compound	symmetry	functional	result
Hf2GaAl	Amm2	r2SCAN meta-GGA	spin polarisation of the current, negative for the minority spin 0.00 %; lowest plasma frequency of any direction 3.83 eV; highest plasma frequency of any direction 6.77 eV; resistivity times mean free path 11.7 10⁻¹⁶ Ω m²; resistivity times mean free path, along the best axis 6.7 10⁻¹⁶ Ω m²; resistivity times mean free path, along the worst axis 20.8 10⁻¹⁶ Ω m²
tetragonal BaIr$_2$As$_2$	I4/mmm	r2SCAN+rVV10	calculated band gap 0.00 eV
cubic Ru$_8$PdZn$_7$Sb$_8$	Fm$\bar{3}$m	r2SCAN+rVV10	shear modulus 74 GPa; Young's modulus 188 GPa
orthorhombic AgScHfSe$_4$(101) slab	Imma	r2SCAN meta-GGA	surface energy 0.54 J/m²
BaCu2TiS4	P21/c	r2SCAN+rVV10	density 4.22 g/cm³; energy above competing phases -26 meV/atom; cohesive energy 4.83 eV/atom
orthorhombic Cs$_3$Li$_2$CuTe$_3$(001) slab	Cmme	HSE06, as a correction to r2SCAN+rVV10	ionisation energy by HSE06 2.26 eV; electron affinity by HSE06 at the most stable face -0.07 eV
tetragonal K$_2$BeGeTe$_4$	I$\bar{4}$2m	r2SCAN+rVV10	density 4.59 g/cm³; energy above competing phases 14 meV/atom; cohesive energy 3.13 eV/atom
trigonal Ti$_4$V$_2$O$_9$	P$\bar{3}$c1	HSE06 hybrid DFT	net moment 0.00 μB per atom
VCoPt2	I4/mmm	r2SCAN meta-GGA	shear modulus 89 GPa; Young's modulus 235 GPa
monoclinic LiMgCd$_3$Zn$_3$InS$_9$	Pm	HSE06 hybrid DFT	calculated band gap 2.58 eV
hexagonal SrBe$_3$O$_4$(10$\bar{1}$3) slab	P$\bar{6}$2c	r2SCAN meta-GGA	surface energy 1.38 J/m²
trigonal MgBe$_3$Po$_2$Te$_2$	P3m1	r2SCAN+rVV10	net moment 0.00 μB per atom